Calculated properties

[ωB97M-V//r²SCAN+rVV10] a-HfO2 with a surface OH coverage of 6.7 per nm², HfCl4 adsorbed on a full inhibitor layer of trimethoxy(propyl)silane (bound by Si(nPr)(OMe)3 + H* → SiC5H13O2* + CH4O; 2.5 per nm²), 1.19 nm² cell (remark: not checked against measurements; includes a rearrangement of the surface; it binds more strongly between the inhibitors; one patch of a glass that a learned potential made): energy of molecular adsorption, with negative values meaning bound = -1.30 eV